1. BiLaO4 [C2/c], (001) face, t_film = 8.3 Å: DFT (PBEsol) computed band-gap energy 0.72 eV
2. FeSeO4 [Pmn21]: hybrid DFT (HSE06) (remark: not the ground state) computed band-gap energy 2.81 eV